- Zr5Si4(1 2 0) surface [Pnma, #62]: DFT-r2SCAN work function 3.68 eV
- Co2CaSi3(0 0 1) surface [I4/mmm, #139]: DFT-r2SCAN adsorption energy of whole NH3 in r2SCAN -0.78 eV
- InLaTeO6 [P-31c, #163]: DFT-r2SCAN volume 14.4 Å³/atom
- discandium trisulfide [Fddd, #70]: the study of doping limits (r2SCAN, against HSE06's band edges) n-type doping limit below the conduction-band bottom -0.74 eV, p-type doping limit above the valence-band top 0.67 eV
- Zr4IrCu [I422]: DFT-r2SCAN net magnetic moment 0.00 μB/atom
- FeZn6 [Fm-3m]: DFT-r2SCAN formation energy 0.01 eV/atom
- NpNbO4 [C2/c]: DFT-HSE06 computed least direct gap 1.76 eV
- CuNi2Ca4C5 [C2/m, #12]: DFT-r2SCAN volume 15.8 Å³/atom
- PbBa8Ge7O24 [P1, #1]: DFT-HSE06 formation energy -2.26 eV/atom
- Hf2Al [I4/mcm], (103) surface: DFT-r2SCAN work function 3.77 eV
- wurtzite lithium bromide: r2SCAN+rVV10 computed band gap 5.59 eV; vs expt.: LiBr (NaCl structure, Fm-3m): band gap 7.6 eV
- zinc-blende indium monophosphide: DFT-r2SCAN density 4.70 g/cm³, cohesive energy 3.27 eV/atom; vs expt.: density 4.79 g/cm³ (theoretical density), cohesive energy 3.36 eV per atom (atomisation enthalpy)
- Zr5BSb3 [P63/mcm, #193]: DFT-r2SCAN density 7.64 g/cm³, energy above competing phases -13 meV/atom, cohesive energy 5.59 eV/atom, states at Fermi level 0.31 per eV per atom
- WFe2O6 [P42/mnm, #136]: r2SCAN+U bulk modulus 213 GPa
- AlKTe2 [I4/mcm, #140]: r2SCAN+rVV10 shear modulus 16 GPa, Young's modulus 39 GPa
- Ta2CuTe4 [P21/m, #11]: r2SCAN+rVV10 net magnetic moment 0.00 μB/atom
- Ce3AlN [Pm-3m]: DFT-PBEsol surface energy of the lowest termination of the easiest face 1.04 J/m², work function of the lowest termination of the easiest face 2.69 eV
- LuIrCu [Imma]: DFT-r2SCAN formation energy -0.66 eV/atom
- NbTlO4 [P2/c, #13]: DFT-r2SCAN bulk modulus 150 GPa
- Fe2YGe2 [I4/mmm, #139]: DFT-r2SCAN formation energy -0.47 eV/atom
- ordered GaTe0.25Se0.75 [P63mc, #186]: r2SCAN+rVV10 formation energy -0.59 eV/atom
- Zr5Y [P-62m, #189]: DFT-r2SCAN net magnetic moment 0.00 μB/atom
- BaSnO2 [P21/c]: DD-r2SCANH with spin-orbit coupling excess of the least direct gap over the band gap by DD-r2SCANH 0.02 eV
- Nb5TiC5 [C2/m, #12]: DFT-r2SCAN formation energy -0.72 eV/atom